Computed values

With r²SCAN+rVV10, we obtain for interstitial Ru in alpha-GeTe [R3m] (remark: this charge state isn't settled) a shortest Ru–Ge bond length, q = +2 of 2.53 Å and a shortest Ru–Ge bond length, q = 0 of 2.44 Å.